[r2SCAN+rVV10] GaN(10-10) terminated by one F per top Ga and one H per top N, with 2.0 N/nm² substituted by 3 F apiece, A = 0.99 nm² per surface cell (remark: a rebuilt layer, which a real surface needn't reach): highest occupied energy level in the top half of the slab with respect to vacuum = -8.87 eV, CBM of the slab's upper half vs. vacuum = -5.93 eV
[r2SCAN+rVV10] hydroxylated bixbyite Y2O3(111) (3.1 bridging OH/nm²) after adsorption of 2.1 HCl/nm², A = 1.94 nm² per surface cell (remark: a rebuilt layer, which a real surface needn't reach): highest occupied energy level in the top half of the slab with respect to vacuum = -5.46 eV, CBM of the slab's upper half vs. vacuum = -1.26 eV
[r2SCAN+rVV10] O adsorbed on clean GaAs(110), coverage 0.7 nm⁻², A = 1.35 nm² per surface cell (remark: a rebuilt layer, which a real surface needn't reach; this method missed its lab check on level shifts): highest occupied energy level in the top half of the slab with respect to vacuum = -5.18 eV, CBM of the slab's upper half vs. vacuum = -4.31 eV
[r2SCAN+rVV10] tetragonal SrTiO3(001) in a reconstructed, hydroxylated SrO-terminated form with OH shared between two Sr and lattice OH, after Cl substitution of 0.8 OH nm⁻², A = 1.21 nm² per surface cell: highest occupied energy level in the top half of the slab with respect to vacuum = -5.68 eV, CBM of the slab's upper half vs. vacuum = -3.11 eV